DFT results

At the r²SCAN level, the KNaTeBr6 (11-20) surface [P312] (thickness t = 14.7 Å) shows an average nearest-neighbor distance of 2.761 Å, a vertical distance between the film's topmost and bottommost nuclei of 13.47 Å and a smallest interatomic separation of 2.514 Å. At the GGA-PBEsol level, RuNi4Al5 [P4/mmm] shows a DOS near E_F (about ±0.4 eV) of 0.449 states/eV per atom. According to GGA-PBEsol, the (001) surface of GdMnO3 [Pnma] (10.6 Å film) (remark: not the ground state) has a largest single-site spin moment (m_max) of 6.878 Bohr magnetons. At the v2-sregTM level, a (101)-oriented film of Ta2Al (~10 Å thick, outermost Al replaced by Ga) shows a DOS near E_F (about ±0.2 eV) of 0.794 states/eV per atom.